First-principles data

bare Ge(100) with asymmetric dimers in a p(2×2) arrangement, reaction SiCl3* → SiCl2* + Cl* (further dissociation; following Si2Cl6 → SiCl3* + SiCl3*; the grafted Si is bonded to one Ge of the surface; SiCl3 = trichlorosilyl), surface supercell of 1.28 nm² by HSE06-D3(BJ)//r²SCAN+rVV10 (remark: not checked against measurements) → reaction energy (negative = exothermic) 0.25 eV, ΔE_rxn, product at the best site found -0.06 eV
reaction AlH2(iPr-amd)* → AlH(iPr-amd)* + H* on Al-terminated NiAl(100), iPr-amd: N,N'-diisopropylacetamidinate by RPBE//rev-vdW-DF2 (remark: this method puts whole depositions too far uphill) → reaction energy for separately adsorbed reactants and products -0.25 eV
reaction (MeCp)* → cyclo[C(CH2)CHCHCHCH]* + H* on Al-terminated D023-ZrAl3(110) by RPBE//rev-vdW-DF2 (remark: not checked against measurements) → reaction energy for separately adsorbed reactants and products 0.45 eV
amorphous sp²-bonded BN, reaction B-N + HCl → B-Cl + H-N of one molecule with one B-N bond, at one 1.51 Å bond picked for a low product, with the attacked B bonded to 3 N, and the leaving N to 3 B at angles of 105° and 135° to the bond by r²SCAN+rVV10 (remark: this method missed its lab check on reaction energies; the glass is a bond-switching model; the molecule splits at another bond first) → reaction energy relative to the gas-phase molecule and the pristine glass (negative = exothermic) -2.53 eV
N2H4* dissociation to 2 NH2* on Rh(111) pre-covered with 11.9 F atoms/nm², A = 1.01 nm² by rev-vdW-DF2 (remark: not checked against measurements; the layer rearranges into a higher form than its reference, and a lower one may exist) → reaction energy for separately adsorbed reactants and products 0.72 eV
reaction Mo(N(CH3)2)* + H* → Mo* + HN(CH3)2* on Mo/Si-terminated tetragonal MoSi2(110) by RPBE//rev-vdW-DF2 (remark: this method puts whole depositions too far uphill) → reaction energy for separately adsorbed reactants and products 0.49 eV
H2O2* → 2 OH* on Co(0001) by RPBE//rev-vdW-DF2 (remark: not checked against measurements) → reaction energy for separately adsorbed reactants and products -3.54 eV
amorphous Si3N4 with 4.3 F and 4.3 NH per nm², etch step (*N)2(*NH)SiF + HF(g) + NH3(g) → (*N)(*NH)SiF2 + *NH + NH3(g) (HF breaking the Si-N back bond (to *N), with NH3 as the proton's relay), at the Si that starts bonded to F at 1.59, N at 1.69, N at 1.80 and N at 1.84 Å, whose 1.84 Å bond breaks, 1.16 nm² cell by RPBE//r²SCAN+rVV10 (remark: not checked against measurements; its edge-sharing tetrahedra may be unusually reactive; one patch of a glass that a learned potential made; one site of one small amorphous model; the surface is metastable, as it has a lower form) → reaction energy ΔEr (free reactants → free products) -1.71 eV, E(adsorbed products) − E(separated reactants) -1.77 eV, desorption energy of the gas-phase product 0.06 eV
SiH2I2* → SiH2I* + I* on NbSi2(10-12), Si-terminated, 3.9 N(CH3)2 nm⁻² precoverage, A = 1.53 nm² by rev-vdW-DF2 (remark: not checked against measurements; an adsorbed state may be short-lived; it may split as it lands; the layer rearranges into a higher form than its reference, and a lower one may exist) → reaction energy for separately adsorbed reactants and products -1.08 eV
amorphous Ta2O5 surface with an OH density of 4.7 nm⁻², reaction O-Zr(NMe2)3* + H2O → O-Zr(NMe2)2(OH)* + HNMe2 (co-reactant's ligand exchange; following O-H* + Zr(NMe2)4 → O-Zr(NMe2)3* + HNMe2; the grafted Zr is bonded to two O and one OH of the surface), surface supercell of 1.27 nm² by rev-vdW-DF2//r²SCAN+rVV10 (remark: not checked against measurements; one patch of a glass that a learned potential made; other bonds change too; the reference surface relaxed to a lower form; the starting fragment isn't quite the equation's) → net reaction energy including product desorption, from separated reactants to separated products -0.87 eV, reaction energy to the adsorbed product state, referenced to the separated reactants, before desorption -1.63 eV, desorption energy of the gaseous product 0.76 eV
SiH2F* scission to SiH2* + F* on Si-terminated ZrSi2 (021) (axis convention c < a < b) by r²SCAN+rVV10//rev-vdW-DF2 (remark: not checked against measurements) → reaction energy for separately adsorbed reactants and products -0.25 eV
reaction Ti(CH3NCH2)(N(CH3)2)2(Cp)* → Ti(N(CH3)2)2(Cp)* + CH3NCH2* on Si/Ti-terminated C54-TiSi2(131) (axes a < b < c) by RPBE//rev-vdW-DF2 (remark: this method puts whole depositions too far uphill; a bond is so stretched that an adsorbate may be little more than its pieces) → reaction energy for separately adsorbed reactants and products -1.84 eV
CH3C(CH2)O* dissociation to CH2C(CH2)O* + H* at the (111) surface of platinum by optB88-vdW//rev-vdW-DF2 (remark: not checked against measurements) → reaction energy for separately adsorbed reactants and products -0.11 eV
the reaction HCN* → CN* + H* on Ir(111) precovered with 6.8 CN per nm², 1.03 nm² cell by rev-vdW-DF2 (remark: not checked against measurements; the layer rearranges into a higher form than its reference, and a lower one may exist; the search may have missed a lower arrangement of the layer) → reaction energy for separately adsorbed reactants and products 1.29 eV
hydroxylated TiO2 (anatase) (001), 4.7 terminal OH/nm^2, reaction O-H* + (O)2Ti(NMe2)2* → (O)3Ti(NMe2)* + HNMe2 (later ligand exchange; following O-H* + Ti(NMe2)4 → O-Ti(NMe2)3* + HNMe2 and then O-H* + O-Ti(NMe2)3* → (O)2Ti(NMe2)2* + HNMe2; the grafted Ti is bonded to two O of the surface), surface supercell of 1.28 nm² by ωB97M-V//r²SCAN+rVV10 (remark: not checked against measurements; other bonds change too; the proton has already passed before the step; the starting fragment isn't quite the equation's) → reaction energy including product desorption 0.62 eV, pre-desorption reaction energy (to adsorbed products) -0.79 eV, desorption energy of the gaseous product 1.41 eV
clean Al0.25Ga0.75N(0001) with N adatoms, reaction 2 N (adatoms) → N2(g) (desorption of a group V dimer) at two adatoms in neighbouring hollows (bare N and bare N), not counting the cost of moving one adatom there from the 2×2 pattern, 1.04 nm² cell by r²SCAN+rVV10 (remark: not checked against measurements; one random arrangement of the alloy) → reaction energy including product desorption 0.46 eV